- Rb2NaAs (11-20) (P6_3/mmc), 10.8 Å slab: r2SCAN+D4 (remark: doubtful: it includes the strain energy of another functional's geometry) surface energy γ 0.32 J/m²
- Zr4CN3 (110) (P4/mmm), 4.6 Å slab: PET-OMat-S (machine-learned potential) surface energy γ 1.34 J/m²
- Y3NiGa3Si2 (10-10) (P-62m), 17.6 Å slab: PET-OMat-S (machine-learned potential) surface energy γ 1.03 J/m²
- Pd3Au3Cu2 (Immm), (100) surface, 7.8 Å film: HSE06 (remark: doubtful: it includes the strain energy of another functional's geometry) surface energy γ 1.37 J/m²
- MgTaIr2 (110) (P4/mmm), 4.2 Å slab: GGA-PBEsol surface energy γ 2.21 J/m²
- Co (P6/mmm), (0001) surface, 6.4 Å film: PET-OMat-S (machine-learned potential) surface energy γ 2.70 J/m² [experiment: Co (phase not stated): mean surface energy 2.282 J/m² (high temperature, printed temperature unit doubtful)]
- RhPt2B (100) (Pmmn), 6.9 Å slab: SevenNet-l3i5 (machine-learned potential) surface energy γ 1.78 J/m²
- LaZnAl (110) (C2/m), 7.9 Å slab: BLYP (remark: doubtful: it includes the strain energy of another functional's geometry) surface energy γ 1.11 J/m²